First-principles data

Formula  Case  Functional  Remark  Core-level F 1s binding-energy shift (relative to F bonded to F in gaseous F2) [eV]
amino-functionalized (001) facet of monoclinic-phase HfO2, carrying 3.8 NH2 bridges and 3.8 OH bridges per nm²  F atom (bonded to 2 Hf of the surface) of reacted F2 (split into F (on N) and F (on Hf)), 0.95 nm⁻² coverage  PBEsol ΔSCF on r2SCAN+rVV10 geometries  not checked against measurements; the surface is metastable, as it has a lower form; other products may be lower  -7.51